Simulation summary

We ran optB88-vdW//rev-vdW-DF2 on NH2 adsorbed on Ru(10-15) precovered with 1.8 acac per nm² (1.69 nm² cell, acac: acetylacetonate) (remark: the same calculation in rev-vdW-DF2 missed its lab check on clean surfaces; the clean surface's cell may differ in width) and found that its change in adsorption energy relative to the clean surface (positive = weaker binding) is 0.01 eV.

We ran BEEF-vdW on rev-vdW-DF2 geometries on an ordered monolayer of the phosphonic acid C10H6F17O3P (R-PO(OH)2 → RPO3H* + H*, R = 1H,1H,2H,2H-perfluorodecyl, H* on a surface anion) on clean rutile TiO2(110) (remark: this kind of calculation missed its lab check; sensitive to the slab's thickness) and found that its most stable coverage by energy per molecule (among 2.09, 2.61 and 3.49) is 2.09 molecules/nm².